First-principles data

| Formula | Symmetry | Functional | Remark | Average volume per atom [Å3/atom] |
|---|---|---|---|---|
| MnCo$_2$Ge | I4/mmm | HSE12s | doubtful | 14.2 |
| Rb2ZrCl4Br2 | I4/m | GGA-PBEsol | - | 30.5 |
| EuRu$_2$Si$_2$ | I4/mmm | GGA-PBEsol | - | 16.9 |
| ordered Hf$_{0.5}$Zr$_{0.5}$Sn$_3$S$_8$ | Cm | r2SCAN+D3(BJ) | - | 22.9 |